a-InGaZnO4, Zn atom (bonded to 5 O; 2.44 Å from the defect) at interstitial H (charge +1; as a hydroxyl; nearest metals Zn at 2.4 Å, Zn at 2.5 Å, Zn at 2.5 Å, In at 2.7 Å and Ga at 2.9 Å) by HSE06 on r2SCAN geometries (remark: such values missed their lab check; a learned potential made the glass) -> zinc-67 quadrupolar coupling C_Q 23.9 MHz